Formula; Symmetry; Case; Method; Remark; Incompressibility [GPa]; experiment
Al3PAs2; P3m1, trigonal; -; GFN1-xTB (tight binding); -; 68; -
Ba2TiMnO6; Fm-3m; -; SevenNet-l3i5 (machine-learned potential); not the ground state; 147; -
Si; Pm-3m; -; DFT (LDA); -; 109; Si (Fd-3m): bulk modulus 98.8 GPa (300 K)
Y4Sc3GaN8; P2/m; -; PET-OMat-S (machine-learned potential); -; 164; -
InAlSb2; P3m1, trigonal; -; DFT-PBEsol; -; 48; -
ZrB2; P6/mmm; on the lattice of TaB2; PET-OMat-S (machine-learned potential); -; 353; unstrained ZrB2 (P6/mmm): bulk modulus 218 GPa
ScInY2O6; R3, rhombohedral; -; SevenNet-l3i5+D3(BJ) (machine-learned potential); -; 149; -
MgAl; R-3m, rhombohedral; -; MACE-MPA-0 (machine-learned potential); -; 54; -
PbMgSe2; R-3m, rhombohedral; -; DFT-PBEsol; -; 59; -
half-Heusler CdCuSb; -; on the lattice of MgCuSb; DFT-PBE; doubtful; 92; -
Cu2In2S3Se; C2; -; DFT-PBEsol; -; 72; -
Sr2YInTe5; Cmc2_1, orthorhombic; -; PET-OMAD-S (machine-learned potential); -; 33; -
Si6GeSn5; P3m1; -; GFN1-xTB (tight binding); -; 62; -
PtPdCo2Ge4; Pm, monoclinic; -; PET-OMat-S (machine-learned potential); -; 140; -
ScAlAs2; P3m1, trigonal; -; PET-OMat-S (machine-learned potential); -; 57; -
WNbO4; P-42_1m, tetragonal; -; PET-OMat-S (machine-learned potential); doubtful: it relaxed to a cell whose proportions differ from the given one's by over 8%; 196; -
SrCuN; P63/mmc; -; DFT (r2SCAN); -; 95; -
Ru2Ni3Si10; I4/mmm, tetragonal; -; PET-OMat-S (machine-learned potential); -; 159; -
alpha-Sn; Fd-3m, cubic; -; MACE-MPA-0 (machine-learned potential); -; 36; bulk modulus 42.6 GPa (α (diamond cubic))
Ti4VC5; R-3m; -; PET-OMat-S (machine-learned potential); -; 254; -
6H-SiC; P6_3mc, hexagonal; -; DFT-PBEsol; -; 222; bulk modulus 230.2 GPa (6H, pressure derivative fixed at 4, XRD)
NbMoN2; P-3m1, trigonal; -; DFT-PBEsol; -; 355; -
B2NP; P-6m2, hexagonal; -; rev-vdW-DF2; -; 91; -
Ni2HfMnO6; R3, rhombohedral; -; PET-OMat-S (machine-learned potential); not the ground state; 164; -